When gaseous MnH2 (name: manganese dihydride) is calculated with binary-encounter-Bethe (BEB) theory on Hartree-Fock orbitals with an ωB97M-V threshold (remark: not checked against measurements; Hartree-Fock's electronic state may differ from DFT's), the total EI cross section (70 eV) is 4.56 Å², the total EI cross section (100 eV) is 4.35 Å², the total EI cross section (200 eV) is 3.49 Å², the total EI cross section (500 eV) is 2.15 Å² and the total EI cross section (1000 eV) is 1.35 Å².

When gaseous FeCl2(CO)4 (name: tetracarbonyldichloroiron) is calculated with binary-encounter-Bethe (BEB) theory on Hartree-Fock orbitals with an ωB97M-V threshold (remark: not checked against measurements; Hartree-Fock's electronic state may differ from DFT's), the total EI cross section (70 eV) is 20.1 Å², the total EI cross section (100 eV) is 20.1 Å², the total EI cross section (200 eV) is 16.8 Å², the total EI cross section (500 eV) is 10.3 Å² and the total EI cross section (1000 eV) is 6.42 Å².

We ran binary-encounter-Bethe (BEB) theory on Hartree-Fock orbitals with an ωB97M-V threshold on gaseous AsF (name: arsenic monofluoride) (remark: not checked against measurements) and found that its total EI cross section (70 eV) is 4.58 Å², its total EI cross section (100 eV) is 4.45 Å², its total EI cross section (200 eV) is 3.58 Å², its total EI cross section (500 eV) is 2.14 Å² and its total EI cross section (1000 eV) is 1.31 Å².

When gaseous Ta(NEt)H3 (name: (ethylimido)trihydridotantalum) is calculated with binary-encounter-Bethe (BEB) theory on Hartree-Fock orbitals with an ωB97M-V threshold (remark: not checked against measurements; Hartree-Fock's electronic state may differ from DFT's), the total EI cross section (70 eV) is 13.5 Å², the total EI cross section (100 eV) is 13.0 Å², the total EI cross section (200 eV) is 10.2 Å², the total EI cross section (500 eV) is 5.95 Å² and the total EI cross section (1000 eV) is 3.60 Å².